DFT results

defect chalcopyrite ZnIn2Te4 was studied in r2SCAN shifted to the HSE06 gap+SOC, where its calculated energy difference ΔE (absorption onset minus band gap) equals 0.00 eV, its absorption threshold for vertical transitions at α = 10 μm⁻¹ equals 2.35 eV, its α at 589 nm (direct transitions only) equals 5.1 per μm and its maximum theoretical PV efficiency for a 0.5-micrometer-thick absorber (direct absorption only) equals 28.0 %.

C14H8Cl2O2 (P2/c) was studied in r2SCAN+SOC, where its magnitude of the valence-band spin splitting equals 0.00 meV, its spin-splitting coefficient α_VB equals 0.00 eV Å, its magnitude of the conduction-band spin splitting equals 0.00 meV and its conduction band spin splitting parameter α_c equals 0.00 eV Å.

NiPSe (Pmn2_1) was studied in r2SCAN meta-GGA, where its wavelength of the reflectance dip equals 710 nm and its minimum reflectance of the dip equals 43 %.

Eu2CdZn (P4/mmm) was studied in r2SCAN meta-GGA, where its enthalpy of formation equals -0.3 eV per atom.

Within r2SCAN meta-GGA, ZrW4Mo5 (P4/mmm) is found to have a mean Bader effective charge Q_B of Zr of 1.11 e, a mean Bader effective charge Q_B of W of -0.08 e and a mean Bader effective charge Q_B of Mo of -0.16 e.

SmYGeBr2 (P3m1) was studied in r2SCAN+rVV10, where its electron band mass equals 0.31 m_0.

NaHCl2 (R-3m) was studied in r2SCAN meta-GGA, where its calculated energy gap equals 6.2 eV.

Within r2SCAN meta-GGA, Hf2Zr3Cu3 (Immm) is found to have a total spin magnetic moment with spin-orbit coupling of 1.73 μB per formula unit.

AgTeO2F (P21/m) was studied in r2SCAN+rVV10, where its per-atom electron population of the occupied Ag(4d) states equals 9.9, its Ag 4d-band center vs. VBM (occupied states) equals -1.25 eV, its per-atom electron population of the occupied Te(5s) states equals 1.4, its Te 5s-band center vs. VBM (occupied states) equals -9.19 eV, its per-atom electron population of the occupied Te(5p) states equals 1.9 and its Te 5p-band center vs. VBM (occupied states) equals -5.28 eV.

Within r2SCAN+rVV10 shifted to the HSE06 gap, C20H20N10NiO2S4 (P-1) is found to have a n (λ = 589 nm, E at 28° to a) of 1.61, a n (λ = 589 nm, E at 36° to c) of 2.15 and a n (λ = 589 nm, E at 60° to c) of 2.20.

Within HSE06 hybrid DFT, Rb3LaCe2Te6 (C2/m) is found to have a calculated energy gap of 2.3 eV.

Within r2SCAN+rVV10, WMoTeSeS2 (P3m1) is found to have a shortest Mo–S distance of 2.43 Å, a shortest W–S distance of 2.43 Å, a shortest W–Se distance of 2.53 Å and a shortest Mo–Te distance of 2.68 Å.

MoAl (Fd-3m) was studied in r2SCAN meta-GGA, where its 450 nm reflectance equals 50 %, its 550 nm reflectance equals 47 %, its 633 nm reflectance equals 62 % and its 650 nm reflectance equals 63 %.

Within r2SCAN+U, Ba2CuMn2F14 (C2/c) is found to have a shortest Mn–F distance of 1.77 Å, a shortest Cu–F distance of 1.82 Å and a shortest Ba–F distance of 2.57 Å.

Li4Fe3GaO8 (R-3m) was studied in r2SCAN+U, where its E above hull equals 35 meV per atom and its crystallographic density D_x equals 4.50 g/cm³.

SrRh2P4 (I4/mmm) was studied in r2SCAN meta-GGA, where its unscreened intraband plasma energy equals 4.46 eV, its minimum unscreened plasma energy over polarizations equals 3.63 eV, its lowest plasmon energy equals 15.69 eV, its solar absorptance α_s (opaque) equals 49 %, its visible light transmittance of a 10 nm film equals 37 % and its hyperbolic spectral bandwidth Δ(ħω) equals 0.00 eV.

FrLiBeF4 (P2_1/c) was studied in r2SCAN meta-GGA, where its average Bader volume per Fr atom equals 39.9 Å3, its average Bader volume per Li atom equals 2.9 Å3, its average Bader volume per Be atom equals 1.3 Å3 and its average Bader volume per F atom equals 16.4 Å3.

Within r2SCAN+rVV10, BaPdCl4 (Pbcn) is found to have an electric field gradient V_zz at Ba of -3.44 ×10²¹ V/m², a quadrupole asymmetry parameter for barium of 0.89, a magnitude of the Ba quadrupole coupling constant of 19.6 MHz and a highest zero-field quadrupole resonance frequency of the Ba nuclei of 11.0 MHz.

Y3Ru2Zn3 (Cmcm) was studied in r2SCAN meta-GGA, where its interband contribution to ε_2 at 0.5 eV equals 57, its interband contribution to ε_2 at 0.75 eV equals 45, its interband contribution to ε_2 at 1 eV equals 37, its interband contribution to ε_2 at 1.25 eV equals 29, its interband contribution to ε_2 at 1.5 eV equals 26 and its interband contribution to ε_2 at 2 eV equals 23.

Within r2SCAN+U shifted to the HSE06 gap, Ba2NiF6 (Cmce) is found to have an absorption threshold for vertical transitions at α = 1 μm⁻¹ of 4.85 eV, a calculated energy difference ΔE (absorption onset minus band gap) of 0.17 eV, an absorption threshold for vertical transitions at α = 10 μm⁻¹ of 8.01 eV, an α at 589 nm (direct transitions only) of 0.00 per μm and a maximum theoretical PV efficiency for a 0.5-micrometer-thick absorber (direct absorption only) of 0.0 %.

Within r2SCAN meta-GGA, Sr3Ga5 (Cmcm) is found to have a shortest Ga–Ga distance of 2.71 Å and a shortest Sr–Ga distance of 3.20 Å.

Rb2Li3AlO4 (Ibam) was studied in r2SCAN meta-GGA, where its electric field gradient V_zz at Rb equals -2.42 ×10²¹ V/m², its quadrupole asymmetry parameter for rubidium equals 0.63, its magnitude of the Rb quadrupole coupling constant equals 7.82 MHz, its highest zero-field quadrupole resonance frequency of the Rb nuclei equals 4.16 MHz, its electric field gradient V_zz at Al equals 2.10 ×10²¹ V/m² and its quadrupole asymmetry parameter for aluminum equals 0.02.

U2Np3O10 (P-1) was studied in HSE06 hybrid DFT, where its calculated energy gap equals 1.8 eV.

Y3Ru2 (I4/mmm) was studied in r2SCAN+rVV10, where its average Bader volume per Y atom equals 18.0 Å3 and its average Bader volume per Ru atom equals 29.1 Å3.

Within r2SCAN meta-GGA, Y2Rh3Zn (R-3m) is found to have a plasma energy ħω_p of 4.15 eV, a √⟨v_F²⟩ of 4.36 ×10⁵ m/s, a product of electrical resistivity ρ and carrier mean free path λ of 13.7 ×10⁻¹⁶ Ω m², a minimum plasma energy ħω_p of 3.89 eV, a plasma frequency along the direction where it is highest of 4.62 eV and a ρ_0λ along the best axis of 11.8 ×10⁻¹⁶ Ω m².

Within r2SCAN+U, Tl2BaNp3O12 (C2/m) is found to have an enthalpy of formation of -2.5 eV per atom.

Within r2SCAN+U, BaCoNb2O8 (P-1) is found to have a total magnetic moment per atom of 0.0 μ_B/atom.

elpasolite K2NaLuF6 was studied in r2SCAN meta-GGA, where its bulk modulus K equals 44 GPa.

AgMn(SeO4)2 (C2/m) was studied in r2SCAN meta-GGA, where its E above hull equals 67 meV per atom, its cohesive energy per atom equals 3.72 eV per atom and its crystallographic density D_x equals 4.62 g/cm³.

TmCrTeO6 (P-31c) was studied in r2SCAN+U, where its elastic constant C11 equals 322 GPa, its elastic constant C12 equals 136 GPa, its elastic constant C13 equals 114 GPa, its elastic constant C33 equals 210 GPa, its elastic constant C44 equals 99.0 GPa and its elastic constant C15 equals 21.6 GPa.

LiCaPO4 (P31c) was studied in r2SCAN meta-GGA, where its energy spacing of the two uppermost valence bands equals 0.00 eV.

KCmSe2 (R-3m) was studied in r2SCAN+rVV10, where its shortest Cm–Se bond length equals 2.93 Å and its shortest K–Se distance equals 3.29 Å.